Formula; Symmetry; System; Method; Remark; Energy per atom referenced to the C2 atomic arrangement [meV per atom]
ScInSi2O7; C2/m, no. 12; -; r²SCAN+rVV10; doubtful: it includes the strain energy of another functional's geometry; -1.612
LuScTi2O7; C2/m, no. 12; -; DFT (r2SCAN); -; -2.339
TaNb3P4; Cc; Cc order with 50% unlike pairs; HSEsol; doubtful: it includes the strain energy of another functional's geometry; 0.102
Ag2In2SeTe3; Pm; Pm order with 58% unlike pairs; PBE+D3(BJ); doubtful: it includes the strain energy of another functional's geometry; 30.69